{"compound": "tiemannite (HgSe)", "system": "manganese-on-mercury substitution (Mn_Hg), 1 out of 16", "method": "r²SCAN+rVV10", "substitution energy [eV]": -1.34}
{"compound": "Sr-Au-Al compound Sr2Au2Al", "space_group": "Fdd2, #43", "system": "neutral oxygen interstitial defect (O_i), 30-atom supercell, elemental reference states", "method": "MACE-MPA-0 (machine-learned potential)", "defect formation energy [eV]": -4.69}
{"compound": "U2S3OCl4", "space_group": "R3m, #160", "method": "HSE06+D3(BJ)", "mean electron mass [m_e]": 4.41}
{"compound": "Co2PdNi", "space_group": "P-6m2", "method": "r²SCAN+SOC", "calculated band gap [eV]": 0.00}